DFT results

[r2SCAN+rVV10] orthorhombic PtSi, Ag_{Pt}, 1 in 16: N(E) within ~0.4 eV of EF = 0.245 states/eV per atom
[r²SCAN] Ca2FeIrO6 [#12], V_{Fe}×, 40-atom cell (remark: not the ground state; doubtful): N(E) within ~0.4 eV of EF = 0.222 states/eV per atom, spin polarisation in the vicinity of the Fermi level = 8.41 %, total spin magnetic moment of the cell = 25.89 Bohr magnetons
[DFT-LDA] AuCu3 [#194], V_{Cu}×, 24-atom cell: N(E) within ~0.4 eV of EF = 0.305 states/eV per atom
[SG4] SrPtAl2Si [#107], Pt_{Al}×, 25-atom cell: N(E) within ~0.4 eV of EF = 0.359 states/eV per atom